Simulation summary

HCl(ads) → Cl(ads) + H(ads) on PtSi(011) (Si termination, axes b < a < c) with 7.6 Pt nm⁻² preadsorbed, 1.58 nm² of surface per periodic cell | r2SCAN+rVV10//rev-vdW-DF2 (remark: the same calculation in rev-vdW-DF2 missed its lab check on clean surfaces' barriers; the layer has a lower arrangement that the search missed; the saddle has no imaginary mode on a rigid slab; it binds differently on the clean surface) | transition-state destabilisation relative to the clean surface, both energies referenced to the gas (positive = less stable): -0.17 eV
reaction Ti(CH3)Cl3* → Ti(CH3)Cl2* + Cl* on Al-terminated γ-TiAl(110) precovered with 17.5 Al per nm², 1.37 nm² of surface per periodic cell | RPBE//rev-vdW-DF2 (remark: DFT didn't follow the whole path; it binds differently on the clean surface) | transition-state destabilisation relative to the clean surface, both energies referenced to the gas (positive = less stable): 1.09 eV